DFT results

We ran PBEsol on MoCrTi4N6 (No. 12) (remark: doubtful: the cell and its end members may not have kept one structure) and found that its mixing energy relative to Ti2CrN3 and Ti2MoN3 in the Immm structure is 5.869 meV per atom.